First-principles data

formula	symmetry	theory	result
MoPd3	Pmmn	EAM (force field)	G_Hill 34.54 GPa; Hill-averaged Young's modulus 96.32 GPa; νH 0.394; polycrystalline P-wave velocity 4.235 km/s; aggregate shear-wave velocity VS 1.770 km/s; θD^el 238.4 K
I3Mg3P	Pm	vdW-DF2	G_Hill 9.77 GPa; Hill-averaged Young's modulus 25.24 GPa; νH 0.292; polycrystalline P-wave velocity 3.245 km/s; aggregate shear-wave velocity VS 1.758 km/s
Cu2GeS2Te	Imm2	SevenNet-l3i5 (machine-learned potential)	G_Hill 21.19 GPa; Hill-averaged Young's modulus 56.98 GPa; νH 0.344; polycrystalline P-wave velocity 4.202 km/s; aggregate shear-wave velocity VS 2.048 km/s; θD^el 246.6 K
ordered K1.5Na0.5S	P-4m2	PBEsol	G_Hill 8.67 GPa; Hill-averaged Young's modulus 22.95 GPa; C11 33.99 GPa; C12 18.67 GPa; C13 12.79 GPa
calcite-type GaBO3	R-3c	PBEsol	G_Hill 107.3 GPa; Hill-averaged Young's modulus 273.7 GPa; C11 427.8 GPa; C12 160.5 GPa; C13 108.9 GPa; C33 272.7 GPa
Hg4CdS5	R3m	Stillinger-Weber (force field)	G_Hill 27.19 GPa; Hill-averaged Young's modulus 71.86 GPa; C11 106.6 GPa; C12 48.58 GPa; C13 45.54 GPa; C33 110.8 GPa
GeNi3Si2Ti3	P-62m	PET-OMat-S (machine-learned potential)	G_Hill 79.72 GPa; Hill-averaged Young's modulus 205.1 GPa; C11 249.6 GPa; C12 96.42 GPa; C13 130.7 GPa; C33 223.5 GPa
TiW3	Fm-3m	PET-OMAD-S (machine-learned potential)	G_Hill 70.49 GPa; Hill-averaged Young's modulus 192.7 GPa; C11 331.2 GPa; C12 195.6 GPa; C44 72.33 GPa; νH 0.367
AlAsIn4P4	R3m	PET-MAD-S 1.6+D3(BJ) (machine-learned potential)	G_Hill 31.36 GPa; Hill-averaged Young's modulus 81.52 GPa; C11 115.7 GPa; C12 47.42 GPa; C13 38.31 GPa; C33 130.6 GPa
As3Cd4Cs	P4/mmm	PBEsol	G_Hill 16.78 GPa; Hill-averaged Young's modulus 42.48 GPa; C11 75.80 GPa; C12 15.63 GPa; C13 16.39 GPa
Br4Cl2Cs2Ti	I4/mmm	PBEsol	G_Hill 6.11 GPa; Hill-averaged Young's modulus 15.51 GPa; C11 19.85 GPa; C12 4.97 GPa; C13 8.35 GPa
CaIn2Ni3	P6/mmm	PET-OMat-S (machine-learned potential)	G_Hill 46.41 GPa; Hill-averaged Young's modulus 118.5 GPa; C11 130.8 GPa; C12 46.95 GPa; C13 66.19 GPa; C33 203.5 GPa
Cd4STe4Zn	Cm	MACE-MPA-0 (machine-learned potential)	G_Hill 14.43 GPa; Hill-averaged Young's modulus 38.50 GPa; νH 0.334; polycrystalline P-wave velocity 3.291 km/s; aggregate shear-wave velocity VS 1.643 km/s; θD^el 171.4 K
CaNaS2Tl	C2/m	PET-OMAD-S+D3(BJ) (machine-learned potential)	G_Hill 17.03 GPa; Hill-averaged Young's modulus 45.12 GPa; νH 0.325; polycrystalline P-wave velocity 3.767 km/s; aggregate shear-wave velocity VS 1.919 km/s; θD^el 222.5 K
Au5Cd	P-62m	PET-MAD-S 1.6 (machine-learned potential)	G_Hill 23.91 GPa; Hill-averaged Young's modulus 66.90 GPa; C11 144.3 GPa; C12 98.66 GPa; C13 89.40 GPa; C33 148.3 GPa
GeO6SeSr	P312	SevenNet-l3i5 (machine-learned potential)	G_Hill 49.52 GPa; Hill-averaged Young's modulus 128.0 GPa; C11 225.1 GPa; C12 95.07 GPa; C13 48.83 GPa; C33 134.9 GPa